Computed values

Q: What does r2SCAN on r2SCAN+rVV10 geometries give for a surface Hf atom (bonded to 6 O, and to Cl of the adsorbate; 3.1 Å below the adsorbate-free surface's top heavy atom) beside the adsorbed product of the step O-H* + ZrCl4 → O-ZrCl3* + HCl on amorphous HfO2 bearing 6.7 OH groups per square nanometer (surface coverage 0.84 nm⁻²) (remark: one small patch, and a learned potential made the glass; the product may have lower forms)?
A: The ground-state Bader charge of Hf is 2.65 e and the net Bader charge of the core-ionized hafnium atom, core-hole charge included is 2.79 e.

Q: What does PBEsol give for a Pt(i) center in hafnon (HfSiO4) (in the lowest-lying minimum on its diffusion path) (remark: not checked against measurements)?
A: The charge-state +2 relaxation volume, Fermi level pinned to the valence band edge is 12.1 Å³ and the defect relaxation volume in charge state +2 at E_F = E_CBM is 19.4 Å³.

Task: estimate the harmonic transition-state theory on rev-vdW-DF2 result for the reaction CH2C(CH2)NCHC* → CH2C(CH2)N* + CHC* on Si-terminated NiSi2(111) precovered with 15.6 Si per nm² (1.15 nm² cell) (remark: this method missed its lab check on clean surfaces' barriers; the surface itself rearranges; the barrier may be too high, as the path starts above the reactants' lowest state).
Answer: base-10 logarithm of the forward reaction rate constant in s⁻¹ at 200 °C -0.2, base-10 logarithm of the forward reaction rate constant in s⁻¹ at 300 °C 2.3 and base-10 logarithm of the forward reaction rate constant in s⁻¹ at 400 °C 4.0

Q: What does HSE06 give for a Si atom (bonded to 1 O at 1.62 Å and 3 Si at 2.33 to 2.35 Å; bonded to the added O; 2.8 Å into the Si from the Si/SiO2 interface at the channel's upper face) at interstitial O (charge 0; 3.5 Å into the Si from the Si/SiO2 interface at the channel's upper face) in a stack of HfO2-on-SiO2 dielectric stack on the (001) surface of silicon (remark: one small model of the interface)?
A: The IAO atomic charge of silicon in the electronic ground state is 0.57 e.